Simulation summary

1. La₂NiAl₄Ge₂(101) in I4/mmm, No. 139, 12.4 Å film: HSE06 N(E) within ~0.2 eV of EF 0.268 states/eV per atom
2. Sr₄AuGa in P4/mmm, No. 123: PBEsol elastic stiffness constant C33 28.14 GPa, elastic stiffness constant C44 11.61 GPa, νH 0.256, longitudinal sound velocity vl (polycrystalline) 2.874 km s⁻¹, S-wave velocity of the polycrystalline material 1.645 km s⁻¹, Debye temperature ΘD from the average sound velocity 166.1 K
3. RhNiCu₂ in I4̄m2, No. 119: PBEsol N(E) within ~0.2 eV of EF 1.101 states/eV per atom, average electron speed at the Fermi level 1.796 10⁵ m/s, spin polarization P close to the Fermi level -43.60 %, Hill shear modulus 75.35 GPa, Young's modulus (Voigt–Reuss–Hill average) 201.8 GPa, elastic stiffness constant C11 264.8 GPa
4. NiCo2S4 in Fd-3m, neutral S vacancy, 28-atom cell: PBEsol N(E) within ~0.4 eV of EF 0.627 states/eV per atom
5. Rb₂CaAgF₆ in P4/mmm, No. 123, neutral vacant Rb site, 30-atom cell, from the pure elements: PET-MAD-S 1.6 (machine-learned potential) formation energy E_f 5.16 eV
6. SrVCoP₂ in I4̄m2, No. 119, substitutional Ni on the Co site, 1 in 5: HSE06 (remark: doubtful) energy of substitution -0.99 eV
7. Ti₆HfIn in Amm2, No. 38: PBEsol N(E) within ~0.4 eV of EF 1.217 states/eV per atom, E_mix (ref. Ti₃In and Ti₃Hf, both P63/mmc) 47.00 meV/atom
8. Y₅FeTe₄ in I4/m, No. 87: r2SCAN cell parameter a 9.676 Å, c-axis length 6.115 Å, theoretical density 5.863 g/cc, average nearest-neighbor distance 2.811 Å, mean separation ⟨d⟩ between iron and its 4 closest neighbors 2.535 Å
9. Fe₅Ga(100) in Cmmm, No. 65, 3.9 Å film: r2SCAN+SOC work function φ 4.58 eV
10. NbTeSeI₂ in C2/m, No. 12, 2D sheet, 2 layers: HSE06+D3 calculated band gap Eg 1.66 eV
11. CoNiZnGe in F4̄3m, No. 216: PBEsol+DMFT maximum long-time d-shell magnetic moment in the paramagnetic phase 0.373 Bohr magnetons, largest equal-time local magnetic moment of any d shell 1.377 Bohr magnetons
12. InAl2Sb3 in C2, (100) surface, 20.0 Å film: r2SCAN valence band maximum below the vacuum level 4.94 eV
13. WCuAl(0001) in P3₁12, No. 151, 10.6 Å film: LDA work function φ 4.61 eV
14. tetragonal thallium monosulfide in I4/mcm, No. 140, substitutional Cd on the Tl site (4-fold site), 1 in 16: AM05 (remark: doubtful: it includes the strain energy of another functional's geometry) energy of substitution -0.20 eV
15. LiRaAgAs₂ in I4̄m2, No. 119: r2SCAN N(E) within ~0.2 eV of EF 0.116 states/eV per atom
16. Mg₅In(100) in Amm2, No. 38, 4.8 Å film: HSE06 (remark: doubtful) N(E) within ~0.2 eV of EF 0.550 states/eV per atom
17. tungsten (W), Li substitutional, 1 in 32: r2SCAN N(E) within ~0.4 eV of EF 0.399 states/eV per atom
18. BaFe₂B₂O₇ in R32, No. 155, substitutional Ru on the Fe site, 1 in 6: MGGAC (remark: not the ground state) cell spin magnetic moment 26 Bohr magnetons, maximum local spin moment 4.170 Bohr magnetons
19. Ir₂CuZn(110) in P4mm, No. 99, 5.7 Å film: BEEF-vdW work function φ 5.18 eV
20. MgNiP in P4/nmm, No. 129: PBEsol elastic stiffness constant C33 201.1 GPa, elastic stiffness constant C44 64.61 GPa, νH 0.278, longitudinal sound velocity vl (polycrystalline) 6.530 km s⁻¹, S-wave velocity of the polycrystalline material 3.620 km s⁻¹, Debye temperature ΘD from the average sound velocity 499.5 K
21. Sr3Bi2O in Cmcm, (110) surface, 11.3 Å film: r2SCAN+D3(BJ) (remark: doubtful) N(E) within ~0.2 eV of EF 0.146 states/eV per atom
22. BaB6 in Pm-3m, (311) surface, 5.1 Å film: HSE12s calculated direct band gap 0.402 eV
23. SnB₂TiO₆ in R3̄, No. 148, substitutional Bi on the Ti site, 1 in 4: r2SCAN cell spin magnetic moment 1 Bohr magnetons, maximum local spin moment 0.212 Bohr magnetons
24. Hf₄TiVN₄ in Cm, No. 8: r2SCAN formation energy per atom -1.56 eV/atom